Computed values

The reaction SnH2* + 2 F* → Sn vacancy + SnH2F2(g) at a top Sn atom (originally bonded to 6 F) on SnF4 surface with (001) orientation (in-plane supercell area: 1.65 nm2) was studied in r²SCAN+rVV10 (remark: not checked against measurements; a state may be metastable), where its desorption energy of the etching product equals 4.35 eV. The complex formed by Si replacing B and a N-site vacancy in zinc blende BN (charge 0, spin 1, about C3v symmetry, nucleus: N with 4 B at 1.56 to 1.58 Å, 3.39 Å from the atom with the most spin, mean of 3 alike) was studied in PBEsol on HSE06 geometries (remark: the sign means little, as η is near 1), where its ¹⁴N NQCC equals 0.27 MHz. Within PBEsol on HSE06 geometries, Hf replacing Al in AlN (charge 0, spin 1/2, about Cs symmetry, nucleus: N with 3 Al at 1.87 to 1.90 Å and 1 Hf at 2.12 Å, 2.12 Å from the atom with the most spin) is found to have an isotropic ¹⁴N hfcc of 18.1 MHz, a nitrogen-14 anisotropic hyperfine parameter (A∥ − a)/2 of 1.24 MHz, a ¹⁴N NQCC of -0.68 MHz and a ∫(ρ↑ − ρ↓) dV over the atom's Voronoi cell of 0.035 electrons. a Fe monomer on Ru(10-10) was studied in transition-state theory on PBEsol (remark: the same calculation in r2SCAN+rVV10 missed its lab check on barriers), where its k_hop,2 per path, second-easiest direction (T = 25 °C) equals 1.2e-06 s⁻¹, its k_hop,2 per path, second-easiest direction (T = 100 °C) equals 0.0059 s⁻¹, its k_hop,2 per path, second-easiest direction (T = 250 °C) equals 95 s⁻¹ and its k_hop,2 per path, second-easiest direction (T = 400 °C) equals 20000 s⁻¹. Within RPBE//rev-vdW-DF2, the reaction CCC* → C2* + C* on Al/Cu-terminated η2-CuAl(001) (axes b < c < a) is found to have an energy barrier for the surface reaction from the adsorbed initial state of 1.09 eV. an interstitial Ag atom in amorphous hydrogenated silicon nitride, a-SiN:H, containing 20 at.% H (charge state 0, ground-state site in each structural model, averaged over models) was studied in PBEsol on r²SCAN geometries (remark: not checked against measurements; the glass is a bond-switching model; the glass settled further in some cells), where its E_sol vs. bulk Ag equals 2.17 eV and its E_sol (ref. free Ag atom) equals -0.92 eV. Within PBEsol, the band of the Si-O stretch of OH bonded to Si (3 modes per cell) at the reacting site before the step O-H* + SiMe3(NMe2) → O-SiMe3* + HNMe2 on α-quartz SiO2(0001) surface with 9.7 geminal silanols/nm² (slab model with a cell area of 1.4 nm²) (remark: not checked against measurements; less sure, as it couples to atoms that were held) is found to have an IIR per cell (E ⊥ surface) of 77 km/mol. Within RPBE, diffusion of Cl along the fcc Ir Σ5 (210)[001] symmetric tilt GB (remark: the same calculation in r2SCAN missed its lab check) is found to have an energy of the segregated solute minus that at its most stable site in bulk Ir of -2.00 eV. Within r2SCAN, K replacing W in W2N (I4_1/amd) is found to have a q_Bader(K) of 0.54 e, a local magnetic moment on K of 0 μ_B, a relaxation volume of 9.5 Å^3, a shortest potassium-nitrogen distance of 2.32 angstrom and a shortest potassium-tungsten distance of 2.91 angstrom. Within r²SCAN+rVV10, the removal of one surface atom as Rh(g) on F adsorbed on clean Rh(111), coverage 12.1 nm⁻² (in-plane supercell area: 0.75 nm2) (remark: not checked against measurements; a rebuilt layer, which a real surface needn't reach; an upper bound; r2SCAN+rVV10's magnetism here may be an artefact) is found to have an energy cost of removal at the easiest site found, with any ligands abstracted from the surface of 6.14 eV. Within HSE06, a Si atom (bonded to 4 Si at 2.33 to 2.36 Å; 2.6 Å from the defect's centre; 7.9 Å into the Si from the other interface) at interstitial H (charge -1; 8.5 Å into the Si from the interface) in a stack of (111)Si/SiO2 structure (remark: one small model of the interface) is found to have a silicon partial atomic charge (IAO scheme, ground state) of -0.01 e. Within DD-PBE0 on HSE06 geometries, Y on Ge's site next to Y on Ge's site in alpha-quartz GeO2 (P3121) (charge -1, spin 1/2, about C1 symmetry, nucleus: Ge with 4 O at 1.73 to 1.77 Å, 2.81 Å from the atom with the most spin) (remark: this charge is never the stable one; the isotropic part lacks core polarization) is found to have a ⁷³Ge isotropic HF parameter a of 2.65 MHz and a ⁷³Ge dipolar hyperfine constant T (A∥ = a_iso + 2T) of 0.12 MHz.